{"compound": "bare W(110) surface", "system": "reaction C8H10N* + H2 → PhNMe2 + H* at a full inhibitor layer of N,N-dimethylaniline (bound by PhNMe2 → C8H10N* + ½ H2; 2.0 per nm²), lateral cell area: 1.48 nm²", "method": "optB88-vdW//r2SCAN+rVV10", "remark": "r2SCAN+rVV10 missed its lab check on layers' densities and losses", "surface reaction barrier starting from the adsorbed state [eV]": 0.66, "energy of the transition state with respect to the separated reactants [eV]": 0.57, "maximum activation energy from any minimum along the reaction path [eV]": 1.85}
{"compound": "wurtzite CoO(0001) with 5.7 bridging OH per nm² (a model of cobalt's native oxide), carrying the product of Mo(CO)6 → Mo(CO)5* + CO", "system": "reaction Mo(CO)5* + H2 → Mo(CO)5(H2) (which leaves the surface), 1.40 nm² supercell, gas pressure 10 Pa", "method": "transition-state theory on rev-vdW-DF2//r2SCAN+rVV10", "remark": "not checked against measurements; this method nearly closes the oxide's gap", "Arrhenius activation energy at 250 °C, relative to the adsorbed state [eV]": 0.75, "log10(k/s⁻¹) from the adsorbed state at 250 °C": 4.4, "log10(k_−1/s⁻¹) for the reverse step at 250 °C": 9.8, "base-10 logarithm of the reactive sticking coefficient, 250 °C": -8.8}